DFT results

Formula	Space group	Functional	Mean density of states in a window of roughly ±0.2 eV centred on EF [states/eV per atom]
ordered V₃W₀.₅Mo₀.₅	Amm2, orthorhombic	vdW-DF2	1.388